crystal & symmetry & system & theory & result \\
\hline
Fe2 V1 W1 & P4/mmm & - & DFT-PBEsol & bulk elastic modulus 293 GPa \\
YAlO3 & Pnma & (001) surface, 5.2 Å film & MACE-MPA-0 (machine-learned potential) & γ$_{surf}$ 1.20 J/m^2 \\